Computed values

HCOOH(a) → HCO(a) + OH(a) on Ru(0001) precovered with 4.9 × 10¹⁴ C<sub>2</sub>H<sub>5</sub>/cm², 1.02 nm² cell by harmonic transition-state theory on r2SCAN+rVV10//rev-vdW-DF2 (remark: the same calculation in rev-vdW-DF2 missed its lab check on clean surfaces' barriers; the layer has a lower arrangement that the search missed; the search may have missed a lower arrangement of the layer) => log10 of the forward rate coefficient in s⁻¹ at 200 °C 9.6, log10 of the forward rate coefficient in s⁻¹ at 300 °C 10.0, log10 of the forward rate coefficient in s⁻¹ at 400 °C 10.3, 300 °C reverse rate constant per site at unit coverages, log10(k/s⁻¹) 6.4
reaction Ir(CH2CHCHCH2)(Cp)* + O* → Ir(cyclo[CCHCHCHCH])(CH2CHCHCH2)* + OH* on Ir(111) precovered with 7.4 O per nm², 1.61 nm² cell by harmonic transition-state theory on optB88-vdW//rev-vdW-DF2 (remark: the same calculation in rev-vdW-DF2 missed its lab check on clean surfaces' barriers; may be too fast, as any rise to the separated fragments isn't counted) => log10(k<sub>f</sub>/s⁻¹) at 200 °C, per site at unit coverages 6.5, log10(k<sub>f</sub>/s⁻¹) at 300 °C, per site at unit coverages 7.7, log10(k<sub>f</sub>/s⁻¹) at 400 °C, per site at unit coverages 8.6
the reaction RhH(PF3)4* → Rh(PF3)4* + H* on Rh(111) precovered with 7.6 O per nm², 1.57 nm² cell by harmonic transition-state theory on optB88-vdW//rev-vdW-DF2 (remark: the same calculation in rev-vdW-DF2 missed its lab check on clean surfaces' barriers; an adsorbed state may be short-lived; it may split as it lands; the layer has a lower arrangement that the search missed; the search may have missed a lower arrangement of the layer; may be too fast, as any rise to the separated fragments isn't counted) => log10 of the forward rate coefficient in s⁻¹ at 200 °C 2.9, log10 of the forward rate coefficient in s⁻¹ at 300 °C 4.5, log10 of the forward rate coefficient in s⁻¹ at 400 °C 5.6
reaction Hf(CH3O)(MeCp)2* → Hf(CH3O)(MeCp)* + (MeCp)* on Si-terminated HfSi(210) (axes b < c < a) by harmonic transition-state theory on r2SCAN+rVV10//rev-vdW-DF2 (remark: the same calculation in rev-vdW-DF2 missed its lab check on barriers; DFT didn't follow the whole path) => log10 of the forward rate coefficient in s⁻¹ at 200 °C 6.1, log10 of the forward rate coefficient in s⁻¹ at 300 °C 7.3, log10 of the forward rate coefficient in s⁻¹ at 400 °C 8.3, 300 °C reverse rate constant per site at unit coverages, log10(k/s⁻¹) 3.9